Q: What does r2SCAN give for alabandite (MnS)?
A: The minimum manganese–sulfur bond distance d_min is 2.58 Å.

Q: What does r2SCAN+rVV10 give for Li2C6H4O8S2·2H2O (space group P-1)?
A: The minimum hydrogen–oxygen bond distance d_min is 0.98 Å, the minimum hydrogen–carbon bond distance d_min is 1.08 Å, the minimum carbon–oxygen bond distance d_min is 1.36 Å, the nearest-neighbour C–C distance is 1.39 Å, the minimum oxygen–sulfur bond distance d_min is 1.45 Å and the minimum lithium–oxygen bond distance d_min is 1.99 Å.

Q: What does r2SCAN give for K4UO2(PO4)2 (space group P42/nmc)?
A: The minimum phosphorus–oxygen bond distance d_min is 1.52 Å, the minimum uranium–oxygen bond distance d_min is 1.82 Å and the minimum potassium–oxygen bond distance d_min is 2.70 Å.

Q: What does r2SCAN give for Ba2ZnUO6 (space group Fm-3m)?
A: The minimum uranium–oxygen bond distance d_min is 2.08 Å, the minimum zinc–oxygen bond distance d_min is 2.12 Å and the minimum barium–oxygen bond distance d_min is 2.97 Å.